Relaxed structures from a DFT study of Se on Si's site at the 90° Shockley partial in Si (Fd-3m)

They can include metastable forms and reference structures, such as a clean host or a free molecule. Learned potentials proposed many of the starting structures, and made any amorphous part.

The defect in the dipole's cell (SeSi575, charge +2, net moment 0.3 μB), relaxed in r2SCAN:
576
Lattice="18.8433 -18.9121 -0.0004 21.0148 18.9121 -0.0003 0 0 15.3992" pbc="T T T"
Si 16.458 -12.983 0.044
Si 23.084 -12.989 0.046
Si 18.673 -12.199 0.039
Si 25.258 -12.154 0.039
Si 11.931 -9.846 0.029
Si 18.637 -9.838 -0.002
Si 9.705 -5.789 0.046
Si 30.756 3.382 0.048
Si 30.727 5.799 0.035
Si 32.957 6.669 0.042
Si 26.258 9.056 0.002
Si 28.496 9.856 0.031
Si 15.172 12.17 0.03
Si 21.757 12.212 0.036
Si 17.347 13.002 0.036
Si 23.973 12.997 0.046
Si 21.009 -16.15 0.099
Si 16.563 -15.344 0.083
Si 7.476 -6.657 0.051
Si 9.695 -3.373 0.068
Si 31.825 -2.889 0.073
Si 5.071 -2.75 0.106
Si 35.365 2.766 0.09
Si 8.646 2.897 0.13
Si 4.345 3.569 0.101
Si 17.25 15.355 0.083
Si 23.874 15.358 0.088
Si 19.427 16.164 0.091
Si 31.625 -0.584 0.241
Si 37.962 -0.388 0.175
Si 2.486 0.404 0.187
Si 35.709 0.411 0.218
Si 4.742 -0.394 0.258
Si 9.089 0.619 0.532
Si 11.358 0.628 1.425
Se 28.926 -0.582 1.72
Si 15.738 -0.395 1.693
Si 24.645 0.413 1.717
Si 26.374 -3.595 1.832
Si 13.145 -3.474 1.824
Si 19.889 -3.542 1.833
Si 28.596 -2.97 1.835
Si 15.444 -2.741 1.821
Si 22.123 -2.737 1.827
Si 22.389 -0.386 1.765
Si 17.999 0.396 1.758
Si 18.282 2.746 1.818
Si 24.959 2.755 1.832
Si 11.775 2.911 1.784
Si 27.259 3.487 1.839
Si 13.989 3.598 1.803
Si 20.517 3.552 1.832
Si 14.052 5.938 1.844
Si 15.291 -9.837 1.927
Si 21.942 -9.844 1.921
Si 28.518 -9.795 1.869
Si 17.522 -9.055 1.918
Si 24.139 -9.04 1.912
Si 30.737 -6.781 1.865
Si 17.553 -6.691 1.877
Si 24.15 -6.696 1.876
Si 13.082 -5.854 1.879
Si 19.785 -5.902 1.871
Si 26.36 -5.936 1.858
Si 20.63 5.912 1.87
Si 27.339 5.868 1.888
Si 16.258 6.704 1.865
Si 22.862 6.702 1.88
Si 9.685 6.8 1.862
Si 16.282 9.049 1.905
Si 22.9 9.065 1.918
Si 11.902 9.813 1.867
Si 25.131 9.846 1.93
Si 18.479 9.854 1.915
Si 17.696 -16.14 2.016
Si 19.896 -15.349 2.015
Si 13.091 -13.014 1.974
Si 19.785 -12.992 1.97
Si 15.318 -12.208 1.963
Si 21.984 -12.199 1.964
Si 10.814 -9.026 1.956
Si 10.826 -6.621 1.959
Si 32.915 -5.975 1.957
Si 6.321 -5.888 1.981
Si 32.86 -3.642 2.018
Si 6.247 -3.516 2.018
Si 34.99 -2.754 2.012
Si 8.467 -2.65 2.029
Si 31.96 2.668 2.008
Si 5.439 2.767 2.037
Si 34.185 3.527 2.005
Si 7.569 3.661 2.042
Si 7.506 5.992 1.971
Si 29.6 6.625 1.952
Si 29.611 9.032 1.955
Si 18.444 12.21 1.956
Si 25.109 12.217 1.966
Si 20.643 13.003 1.966
Si 20.537 15.36 2.009
Si 22.737 16.151 2.02
Si 1.416 -0.4 2.105
Si 34.587 -0.411 2.136
Si 39.025 0.412 2.096
Si 5.808 0.42 2.206
Si 32.278 0.32 2.281
Si 8.088 -0.313 2.392
Si 12.372 -0.305 3.419
Si 14.665 0.407 3.594
Si 12.023 -2.647 3.741
Si 19.07 -0.399 3.691
Si 25.579 -0.415 3.677
Si 27.795 0.341 3.668
Si 21.322 0.411 3.701
Si 14.995 2.751 3.72
Si 17.217 3.539 3.746
Si 10.773 3.759 3.734
Si 18.631 -9.844 3.848
Si 25.221 -9.826 3.842
Si 14.164 -9.051 3.848
Si 20.846 -9.054 3.841
Si 27.419 -9.053 3.797
Si 14.193 -6.669 3.808
Si 20.869 -6.696 3.803
Si 27.417 -6.732 3.787
Si 29.636 -6.056 3.776
Si 16.446 -5.903 3.797
Si 23.081 -5.899 3.798
Si 29.652 -3.745 3.782
Si 16.544 -3.539 3.753
Si 23.163 -3.545 3.765
Si 18.804 -2.752 3.755
Si 25.378 -2.764 3.763
Si 28.367 2.665 3.761
Si 21.6 2.762 3.756
Si 23.859 3.553 3.763
Si 17.323 5.897 3.786
Si 23.968 5.915 3.802
Si 10.778 6.064 3.775
Si 12.997 6.743 3.773
Si 19.538 6.7 3.798
Si 26.223 6.678 3.815
Si 13.001 9.064 3.793
Si 19.572 9.059 3.836
Si 15.199 9.838 3.832
Si 21.787 9.851 3.847
Si 21.008 -16.153 3.948
Si 16.555 -15.35 3.932
Si 16.452 -12.989 3.893
Si 23.081 -12.993 3.896
Si 18.668 -12.205 3.888
Si 25.255 -12.16 3.889
Si 11.925 -9.852 3.879
Si 7.477 -6.658 3.899
Si 9.706 -5.789 3.896
Si 9.696 -3.373 3.917
Si 35.355 2.758 3.941
Si 30.723 3.366 3.907
Si 30.71 5.788 3.891
Si 32.944 6.659 3.894
Si 26.256 9.058 3.852
Si 28.496 9.855 3.88
Si 15.169 12.174 3.876
Si 21.757 12.212 3.886
Si 17.343 13.006 3.884
Si 23.973 12.996 3.896
Si 17.241 15.36 3.932
Si 23.874 15.357 3.937
Si 19.421 16.163 3.938
Si 31.777 -2.872 3.953
Si 5.071 -2.75 3.956
Si 37.93 -0.394 4.011
Si 2.486 0.402 4.035
Si 8.648 2.897 3.979
Si 4.343 3.566 3.951
Si 4.743 -0.395 4.107
Si 35.659 0.399 4.056
Si 31.298 -0.595 4.307
Si 9.093 0.619 4.381
Si 29.053 -0.629 5.331
Si 11.36 0.629 5.274
Si 15.738 -0.394 5.545
Si 22.355 -0.386 5.643
Si 17.999 0.396 5.612
Si 24.592 0.421 5.625
Si 11.775 2.911 5.634
Si 28.519 -9.798 5.72
Si 30.736 -6.783 5.715
Si 17.55 -6.693 5.729
Si 24.154 -6.699 5.726
Si 13.082 -5.855 5.729
Si 19.782 -5.904 5.724
Si 26.36 -5.933 5.708
Si 26.415 -3.597 5.682
Si 13.145 -3.474 5.675
Si 19.882 -3.544 5.688
Si 28.628 -2.908 5.673
Si 15.444 -2.741 5.672
Si 22.113 -2.739 5.688
Si 18.282 2.745 5.669
Si 24.95 2.76 5.69
Si 27.253 3.489 5.701
Si 13.989 3.599 5.653
Si 20.516 3.552 5.685
Si 14.052 5.938 5.694
Si 20.63 5.911 5.72
Si 27.333 5.869 5.738
Si 16.258 6.705 5.714
Si 22.862 6.702 5.732
Si 9.686 6.799 5.712
Si 11.902 9.812 5.715
Si 13.089 -13.016 5.824
Si 19.783 -12.994 5.819
Si 15.316 -12.209 5.812
Si 21.982 -12.201 5.814
Si 15.29 -9.838 5.777
Si 21.941 -9.846 5.771
Si 17.521 -9.056 5.768
Si 10.813 -9.026 5.806
Si 24.138 -9.042 5.763
Si 10.825 -6.621 5.809
Si 32.916 -5.976 5.804
Si 6.322 -5.889 5.829
Si 7.507 5.992 5.82
Si 29.594 6.627 5.807
Si 16.282 9.05 5.752
Si 29.609 9.032 5.806
Si 22.9 9.065 5.768
Si 25.132 9.846 5.781
Si 18.478 9.855 5.764
Si 18.442 12.211 5.803
Si 25.11 12.217 5.816
Si 20.642 13.003 5.814
Si 17.694 -16.142 5.863
Si 19.894 -15.351 5.863
Si 32.855 -3.643 5.868
Si 6.249 -3.517 5.867
Si 34.988 -2.757 5.867
Si 8.469 -2.65 5.877
Si 1.407 -0.402 5.946
Si 39.009 0.408 5.932
Si 31.956 2.659 5.864
Si 5.441 2.767 5.885
Si 34.18 3.525 5.853
Si 7.57 3.66 5.891
Si 20.536 15.36 5.857
Si 22.736 16.15 5.868
Si 34.608 -0.412 6.014
Si 5.814 0.42 6.053
Si 8.091 -0.313 6.24
Si 32.321 0.318 6.18
Si 12.372 -0.304 7.27
Si 28.033 0.322 7.322
Si 14.665 0.408 7.446
Si 25.739 -0.398 7.476
Si 27.42 -9.052 7.647
Si 27.422 -6.733 7.634
Si 29.641 -6.056 7.632
Si 16.446 -5.902 7.648
Si 23.092 -5.889 7.646
Si 29.651 -3.754 7.608
Si 16.543 -3.539 7.606
Si 23.191 -3.532 7.611
Si 18.801 -2.751 7.61
Si 25.411 -2.74 7.594
Si 12.023 -2.646 7.591
Si 19.061 -0.398 7.554
Si 21.307 0.414 7.573
Si 28.398 2.662 7.605
Si 14.995 2.753 7.572
Si 21.599 2.764 7.611
Si 17.217 3.539 7.597
Si 23.858 3.556 7.622
Si 10.773 3.758 7.584
Si 17.324 5.896 7.635
Si 10.778 6.063 7.626
Si 12.997 6.744 7.623
Si 19.538 6.699 7.648
Si 13 9.065 7.644
Si 16.455 -12.986 7.742
Si 23.082 -12.993 7.745
Si 18.671 -12.201 7.737
Si 25.255 -12.16 7.739
Si 11.928 -9.847 7.729
Si 18.634 -9.84 7.698
Si 25.223 -9.826 7.692
Si 14.166 -9.047 7.698
Si 20.849 -9.05 7.69
Si 7.476 -6.656 7.75
Si 14.193 -6.667 7.659
Si 20.878 -6.691 7.652
Si 9.706 -5.788 7.745
Si 30.719 5.8 7.741
Si 23.967 5.917 7.656
Si 26.223 6.677 7.67
Si 32.949 6.667 7.744
Si 19.573 9.059 7.684
Si 26.256 9.058 7.703
Si 15.199 9.836 7.68
Si 21.788 9.849 7.697
Si 28.495 9.857 7.731
Si 15.17 12.171 7.724
Si 21.758 12.21 7.733
Si 17.345 13.002 7.734
Si 23.974 12.994 7.746
Si 21.01 -16.152 7.795
Si 16.558 -15.347 7.78
Si 9.695 -3.373 7.767
Si 31.778 -2.886 7.809
Si 5.073 -2.751 7.803
Si 35.36 2.761 7.789
Si 8.647 2.896 7.829
Si 30.73 3.385 7.756
Si 4.345 3.566 7.799
Si 17.246 15.356 7.782
Si 23.876 15.355 7.785
Si 19.424 16.162 7.788
Si 4.746 -0.395 7.949
Si 37.948 -0.392 7.866
Si 2.492 0.403 7.872
Si 35.688 0.404 7.913
Si 31.331 -0.608 8.189
Si 9.09 0.619 8.232
Si 11.358 0.629 9.125
Si 29.08 -0.615 9.166
Si 15.735 -0.394 9.399
Si 24.683 0.407 9.43
Si 26.432 -3.585 9.519
Si 13.144 -3.473 9.525
Si 19.894 -3.539 9.536
Si 28.647 -2.895 9.502
Si 15.442 -2.74 9.524
Si 22.13 -2.733 9.531
Si 22.416 -0.385 9.475
Si 17.995 0.398 9.47
Si 18.281 2.747 9.522
Si 24.974 2.753 9.533
Si 11.774 2.911 9.484
Si 27.275 3.484 9.54
Si 13.987 3.602 9.504
Si 20.516 3.553 9.538
Si 14.05 5.942 9.546
Si 15.293 -9.834 9.627
Si 21.945 -9.842 9.62
Si 28.519 -9.797 9.569
Si 17.525 -9.052 9.617
Si 24.142 -9.037 9.611
Si 30.74 -6.786 9.567
Si 17.556 -6.689 9.578
Si 24.162 -6.693 9.574
Si 13.082 -5.853 9.579
Si 19.788 -5.899 9.572
Si 26.367 -5.923 9.552
Si 20.63 5.913 9.572
Si 27.342 5.864 9.588
Si 16.258 6.703 9.563
Si 22.862 6.703 9.585
Si 9.685 6.799 9.562
Si 16.283 9.046 9.6
Si 22.899 9.066 9.62
Si 11.903 9.811 9.569
Si 25.133 9.843 9.634
Si 18.48 9.852 9.613
Si 17.703 -16.138 9.709
Si 19.901 -15.347 9.711
Si 13.094 -13.01 9.672
Si 19.788 -12.99 9.667
Si 15.321 -12.205 9.661
Si 21.986 -12.198 9.663
Si 10.814 -9.023 9.655
Si 10.826 -6.619 9.659
Si 32.921 -5.983 9.655
Si 6.321 -5.889 9.68
Si 32.869 -3.652 9.714
Si 6.247 -3.516 9.717
Si 34.998 -2.758 9.717
Si 8.467 -2.65 9.728
Si 31.968 2.664 9.709
Si 5.439 2.767 9.736
Si 34.189 3.531 9.702
Si 7.568 3.66 9.741
Si 7.506 5.991 9.67
Si 29.598 6.633 9.655
Si 29.611 9.036 9.656
Si 18.447 12.207 9.651
Si 25.11 12.215 9.667
Si 20.646 13 9.663
Si 20.543 15.357 9.703
Si 22.741 16.149 9.715
Si 1.433 -0.4 9.789
Si 39.05 0.416 9.768
Si 34.64 -0.409 9.866
Si 5.806 0.42 9.903
Si 32.358 0.326 10.034
Si 8.086 -0.313 10.09
Si 12.367 -0.305 11.12
Si 28.079 0.315 11.194
Si 25.776 -0.396 11.327
Si 14.658 0.408 11.296
Si 29.659 -3.74 11.447
Si 25.425 -2.735 11.435
Si 12.021 -2.647 11.441
Si 19.085 -0.398 11.396
Si 21.346 0.409 11.407
Si 14.993 2.752 11.421
Si 17.214 3.542 11.447
Si 10.772 3.759 11.435
Si 18.639 -9.836 11.547
Si 25.225 -9.823 11.541
Si 14.17 -9.044 11.547
Si 20.854 -9.046 11.539
Si 27.422 -9.047 11.496
Si 14.196 -6.664 11.508
Si 20.883 -6.686 11.501
Si 27.426 -6.726 11.479
Si 29.645 -6.045 11.48
Si 16.449 -5.9 11.497
Si 23.098 -5.884 11.493
Si 16.547 -3.536 11.453
Si 23.202 -3.527 11.456
Si 18.808 -2.749 11.455
Si 28.413 2.66 11.454
Si 21.61 2.761 11.458
Si 23.872 3.548 11.463
Si 17.322 5.899 11.487
Si 23.973 5.91 11.504
Si 10.777 6.065 11.477
Si 12.995 6.748 11.477
Si 19.536 6.701 11.499
Si 26.23 6.666 11.521
Si 12.998 9.071 11.501
Si 19.572 9.06 11.536
Si 15.202 9.829 11.529
Si 21.787 9.852 11.548
Si 21.009 -16.151 11.647
Si 16.572 -15.338 11.628
Si 16.463 -12.979 11.591
Si 23.082 -12.991 11.595
Si 18.677 -12.196 11.587
Si 25.256 -12.157 11.589
Si 11.931 -9.843 11.578
Si 7.476 -6.656 11.6
Si 9.705 -5.788 11.596
Si 9.694 -3.373 11.618
Si 35.378 2.77 11.632
Si 30.743 3.394 11.598
Si 30.725 5.806 11.588
Si 32.956 6.672 11.592
Si 26.259 9.051 11.556
Si 28.495 9.857 11.581
Si 15.178 12.16 11.569
Si 21.757 12.213 11.586
Si 17.352 12.996 11.581
Si 23.973 12.996 11.596
Si 17.259 15.348 11.625
Si 23.874 15.357 11.637
Si 19.436 16.16 11.633
Si 31.795 -2.891 11.65
Si 5.071 -2.75 11.655
Si 38.004 -0.39 11.695
Si 2.487 0.403 11.731
Si 35.775 0.422 11.72
Si 8.646 2.897 11.679
Si 4.344 3.567 11.65
Si 4.742 -0.394 11.805
Si 31.386 -0.608 12.029
Si 9.087 0.619 12.082
Si 11.355 0.629 12.975
Si 29.146 -0.615 13.055
Si 15.738 -0.394 13.242
Si 28.65 -2.885 13.345
Si 22.428 -0.386 13.328
Si 17.999 0.397 13.307
Si 24.703 0.404 13.277
Si 11.773 2.91 13.334
Si 28.519 -9.792 13.42
Si 30.733 -6.762 13.425
Si 17.558 -6.686 13.427
Si 24.164 -6.69 13.422
Si 13.082 -5.854 13.428
Si 19.79 -5.897 13.42
Si 26.371 -5.92 13.399
Si 26.436 -3.582 13.364
Si 13.145 -3.473 13.374
Si 19.896 -3.538 13.383
Si 15.443 -2.74 13.371
Si 22.132 -2.733 13.375
Si 18.282 2.746 13.368
Si 24.977 2.749 13.385
Si 27.283 3.462 13.391
Si 13.987 3.599 13.353
Si 20.518 3.552 13.381
Si 14.051 5.938 13.395
Si 20.63 5.912 13.42
Si 27.347 5.852 13.445
Si 16.257 6.705 13.416
Si 22.863 6.701 13.43
Si 9.685 6.803 13.413
Si 11.899 9.828 13.426
Si 13.106 -12.997 13.52
Si 19.787 -12.99 13.519
Si 15.33 -12.196 13.511
Si 21.986 -12.197 13.513
Si 15.298 -9.828 13.476
Si 21.946 -9.841 13.47
Si 10.815 -9.024 13.505
Si 17.528 -9.049 13.467
Si 24.143 -9.035 13.461
Si 10.826 -6.62 13.509
Si 32.93 -5.997 13.498
Si 6.32 -5.888 13.53
Si 32.885 -3.674 13.545
Si 31.995 2.69 13.541
Si 34.209 3.549 13.548
Si 7.507 5.994 13.521
Si 29.601 6.63 13.504
Si 16.282 9.05 13.455
Si 29.611 9.035 13.506
Si 22.9 9.065 13.468
Si 25.132 9.845 13.481
Si 18.479 9.854 13.465
Si 18.445 12.209 13.505
Si 25.109 12.217 13.516
Si 20.644 13.003 13.516
Si 17.699 -16.138 13.564
Si 19.898 -15.347 13.564
Si 6.246 -3.516 13.568
Si 35.013 -2.765 13.555
Si 8.466 -2.65 13.578
Si 39.03 0.414 13.639
Si 5.439 2.768 13.586
Si 7.569 3.662 13.592
Si 20.54 15.361 13.558
Si 22.739 16.152 13.569
Si 1.42 -0.399 13.652
Si 34.762 -0.404 13.655
Si 5.807 0.421 13.756
Si 32.546 0.379 13.752
Si 8.085 -0.313 13.941
Si 12.37 -0.305 14.968
Si 28.067 0.326 15.032
Si 14.663 0.407 15.142
Si 19.073 -0.398 15.238
Si 25.763 -0.41 15.197
Si 21.327 0.411 15.242
Si 27.425 -9.039 15.347
Si 27.426 -6.715 15.331
Si 29.64 -6.01 15.347
Si 16.448 -5.901 15.346
Si 23.095 -5.888 15.342
Si 29.662 -3.684 15.3
Si 16.546 -3.537 15.302
Si 23.189 -3.531 15.305
Si 18.806 -2.75 15.302
Si 25.415 -2.748 15.279
Si 12.022 -2.647 15.291
Si 28.426 2.666 15.332
Si 14.995 2.751 15.27
Si 21.603 2.762 15.303
Si 17.216 3.54 15.295
Si 23.865 3.55 15.307
Si 10.772 3.759 15.284
Si 17.323 5.897 15.336
Si 10.778 6.064 15.326
Si 12.996 6.744 15.323
Si 19.537 6.7 15.347
Si 13.001 9.065 15.344
Si 25.227 -9.818 15.391
Si 14.169 -9.046 15.397
Si 20.852 -9.048 15.389
Si 14.195 -6.665 15.358
Si 20.879 -6.688 15.35
Si 23.97 5.913 15.351
Si 26.225 6.673 15.365
Si 19.572 9.06 15.386
Si 15.2 9.836 15.384
Si 21.787 9.851 15.397
